When a 2D form of ordered GaSe0.5S0.5 (space group Pmn21) (2 ML) is calculated with r²SCAN+D3(BJ), the conduction band minimum below the vacuum level is 3.7 eV.

When a sheet of Sn3Pt2S10 (space group C2/m) (2 layers) is calculated with mBEEF, the conduction band minimum below the vacuum level is 4.9 eV.

We ran rVV10 on a 2D form of tin telluride (space group Pnma) (2 ML) and found that its conduction band minimum below the vacuum level is 3.8 eV. In the lab, SnTe (Fm-3m) shows an electron affinity of 4.2 eV (8e+20 carriers per cm³, from Al-Al2O3-SnTe junction, tunnelling).

We ran r2SCAN on the (10-11) surface plane of Zr2N2Se (space group P63/mmc) (12.2 Å thick layer) and found that its conduction band minimum below the vacuum level is 4.4 eV.